Calculated properties

RuV2Ti2(1 0 1) surface (space group I4/mmm), top layer half a layer of Ru, then V / DFT (r2SCAN) / surface energy 2.51 J/m2
Ni2SrB2(1 1 0) surface (space group Cmcm), top layer SrNi2, then 2 B / DFT (r2SCAN) / surface energy 1.87 J/m2
B2 BaSe(2 1 1) surface, top layer half a layer of BaSe, then BaSe / r2SCAN+rVV10 / surface energy 0.56 J/m2
AlZn3Ca3(1 0 0) surface (space group Cmcm), top layer AlZn3Ca3, then AlZn3Ca3 / DFT (r2SCAN) / surface energy 0.91 J/m2
SrPdAs (space group P63/mmc), (10-10) surface, ending in As (out of PdAs) over Pd (out of PdAs) and 2 Sr / DFT (r2SCAN) / surface energy 1.15 J/m2
La3Co2Zn2 (space group C2/m), (001) surface, ending in La over Zn / DFT (r2SCAN) / surface energy 0.73 J/m2
BaMo2O16P4(0 0 1) surface (space group P21/c), top layer O (out of MoO2), then half a layer of O, half a layer of O2P2, half a layer of O, MoO (out of MoO2) and OP / r2SCAN+U / surface energy 1.08 J/m2
Ba(NO3)Cl (space group Pnma), (001) surface, ending in O over N / DFT (r2SCAN) / surface energy 0.28 J/m2
monoclinic HfO2 (space group P21/c), (11-1) surface, ending in O over O and O / DFT (r2SCAN) / surface energy 1.26 J/m2
Al3AgAs2Te2(1 1 4) surface (space group P-4m2), top layer AlAsTe, then AgAl / r2SCAN+rVV10 / surface energy 0.65 J/m2
Al2Cr5C3(01-12) surface (space group R-3m), top layer Al, then Cr, Cr, C and CrC / DFT (r2SCAN) / surface energy 1.80 J/m2
LaOI(0 0 1) surface (space group P4/nmm), top layer I, then La / r2SCAN+rVV10 / surface energy 0.14 J/m2
ZnRhMg2(0 0 1) surface (space group Cmcm), top layer half a layer of Zn, then Mg2Rh / DFT (r2SCAN) / surface energy 1.20 J/m2
AgSbTeO6(11-24) surface (space group P-31c), top layer O, then AgSbTeO4 / DFT (r2SCAN) / surface energy 0.90 J/m2
Si2Te (space group Cmcm), (010) surface, ending in Te over Si / r2SCAN+rVV10 / surface energy 0.17 J/m2
cubic double perovskite WMgSr2O6(1 0 0) surface, top layer half a layer of Sr2O2, then MgWO4 / DFT (r2SCAN) / surface energy 1.42 J/m2
SnPt2Sc(1 1 1) surface (space group Fm-3m), top layer half a layer of Sn, then Pt / DFT (r2SCAN) / surface energy 1.03 J/m2
WCuBa2O6(1 1 2) surface (space group I4/mmm), top layer half a layer of O, then O and Ba2CuWO2 / DFT (r2SCAN) / surface energy 0.85 J/m2
BiAlCdTe(11-20) surface (space group R3m), top layer BiAlCdTe, then BiAlCdTe / r2SCAN+rVV10 / surface energy 0.45 J/m2
CaMnSi2O6 (space group C2/c), (11-1) surface, ending in CaO over Si / r2SCAN+U / surface energy 1.06 J/m2
WTeO6(10-10) surface (space group R-3), top layer 2 O, then WTeO2 / DFT (r2SCAN) / surface energy 1.06 J/m2
Fe2DySiC(1 1 2) surface (space group Cmcm), top layer Fe, then Si / DFT (r2SCAN) / surface energy 1.79 J/m2
Fe2NiPdN (space group P4/mmm), (110) surface, ending in half a plane of Fe over NiPdN / DFT (r2SCAN) / surface energy 2.13 J/m2
SnMnCa(1 0 0) surface (space group P4/nmm), top layer half a layer of SnMnCa, then SnMnCa / DFT (r2SCAN) / surface energy 1.23 J/m2